When the neutral Na_Ba defect (site 1 of 2) in NaBa3Ta2O9 in P-3m1 (30-atom cell, μi = μi(pure element)) is calculated with r²SCAN, the formation energy is 5.60 eV.
When the neutral Te_In defect in a sheet of AuInTe2 (32-atom cell, μi = μi(pure element)) is calculated with HSE, the formation energy is 2.67 eV.
When the neutral V_Rh defect in IrRh in Pmmn (supercell of 32 atoms, under iridium-rich conditions) is calculated with r²SCAN+SOC (remark: doubtful: it includes the strain energy of another functional's geometry), the formation energy is 1.66 eV.
When the neutral In_As defect in ordered InP0.5As0.5 in P3m1 (36-atom cell, μi = μi(pure element)) is calculated with WC (remark: doubtful: it includes the strain energy of another functional's geometry), the formation energy is 0.16 eV.
When the neutral Co_Ga defect (8-fold site) in Co4Ga3Sn in R-3m (32-atom cell, μi = μi(pure element)) is calculated with GGA-PBEsol, the formation energy is 1.12 eV.
We ran r²SCAN on the neutral Zn_i defect in La2Zn4InGa3 in P-4m2 (30-atom cell, μi = μi(pure element)) (remark: doubtful) and found that its formation energy is 2.17 eV.
When the neutral Sn_As defect (site 1 of 2) in Sn4As3S in Cmmm (32-atom cell, μi = μi(pure element)) is calculated with SevenNet-l3i5 (machine-learned potential), the formation energy is 0.39 eV.
We ran SG4 on the neutral V_P defect (site 2 of 2) in ZrP (zirconium monophosphide) in R3m (supercell of 28 atoms, under phosphorus-rich conditions) (remark: doubtful: it includes the strain energy of another functional's geometry) and found that its formation energy is 3.96 eV.
We ran PET-MAD-S 1.6 (machine-learned potential) on a neutral Al vacancy in RuCu3Al8 in Pm-3m (24-atom cell, from the pure elements) and found that its formation energy is 2.31 eV.
We ran r²SCAN on the neutral V_Pd defect in kotulskite (palladium monotelluride) in P63/mmc (supercell of 32 atoms, under tellurium-rich conditions) and found that its formation energy is -0.28 eV.
We ran r²SCAN+SOC on a neutral Sb vacancy (site 4 of 6) in In4GaAlSb6 in P3m1 (36-atom cell, from the pure elements) (remark: doubtful: it includes the strain energy of another functional's geometry) and found that its formation energy is 2.81 eV.
We ran HSE on a neutral Ge-on-Pt antisite (next to 12 Pt) in Pt7Ge in Fm-3m (32-atom cell, Pt-rich) (remark: doubtful: it includes the strain energy of another functional's geometry) and found that its formation energy is 0.58 eV.